{"formula": "monoclinic LuYSi2O7", "sg": "C2, no. 5", "xc": "PBE", "mean electron mass [electron masses]": 0.48}
{"formula": "cubic Al2Mo", "sg": "Fm-3m, no. 225", "xc": "PET-OMat-S (machine-learned potential)", "lowest optical phonon at the zone centre (negative if imaginary) [cm⁻¹]": 252.2}
{"formula": "hexagonal ordered Sn0.5Ge0.5", "sg": "P6_3/mmc, no. 194", "case": "pressurized to 4.5 GPa", "xc": "PBEsol", "remark": "doubtful", "density of states at the Fermi level [states/eV per atom]": 0.525}
{"formula": "monoclinic MgCaTe4", "sg": "P2_1/c, no. 14", "xc": "PBEsol", "hole mass (harmonic mean over directions) [m_e]": 0.372, "shear modulus (Hill average) [GPa]": 18.18, "Young's modulus (Hill average) [GPa]": 46.95}